Simulation summary

TiMoP2 (space group P-3m1, no. 164) by r2SCAN -> C_abs/V of a small sphere in water (400–700 nm) 14 μm²/μm³, C_abs/V of a small sphere in water (700–1350 nm) 4.2 μm²/μm³
LaNiRhGa (space group R3m, no. 160) by r2SCAN -> C11 145 GPa, C12 53.1 GPa, C13 63.3 GPa, C33 126 GPa, C44 18.2 GPa, C14 -4.4 GPa
YAgW2O8 (space group P-1) by HSE06 -> calculated minimum vertical gap between the valence and conduction bands 3.36 eV, calculated fundamental gap including spin–orbit effects 2.97 eV, calculated SOC-corrected minimum direct gap 3.32 eV
Pt8Zn (space group I4/mmm) by r2SCAN -> principal component of the electric field gradient at the zinc site -0.02 ×10²¹ V/m²
LiTlTeSe3 (space group Cmcm, no. 63) by r2SCAN+rVV10 -> nearest-neighbour Li–Se distance 2.52 Å, nearest-neighbour Te–Se distance 2.81 Å, nearest-neighbour Tl–Se distance 3.19 Å
Ba6IrAg (space group P-31c, no. 163) by r2SCAN -> electron population outside the atomic regions per formula unit 0.03
HfZr2Ni4As4 (space group Pm, no. 6) by r2SCAN -> shear modulus G 68.2 GPa, Young's modulus (Y) 177 GPa, Poisson's ratio 0.30, mass density 8.44 g/cm3, bulk modulus of elasticity 145 GPa, universal anisotropy factor AU 0.12
Tl2HfSe3 (space group P21/m, no. 11) by r2SCAN+rVV10 -> calculated SOC-corrected minimum direct gap 0.76 eV
MgHf4InN2 (space group P-6m2) by r2SCAN -> nearest-neighbour Hf–N distance 2.24 Å, nearest-neighbour Hf–In distance 3.08 Å, nearest-neighbour Mg–Hf distance 3.18 Å
CoTi4S8 (space group C2/m, no. 12) by r2SCAN -> B0 64 GPa
Rb3CdNp2O9 (space group P3m1) by r2SCAN+U -> calculated band gap 1.3 eV
Sc3Pd4Si4 (space group Immm, no. 71) by r2SCAN -> reflectance at 450 nm 48 %, reflectance at 550 nm 51 %, reflectance at 633 nm 50 %, reflectance at 650 nm 50 %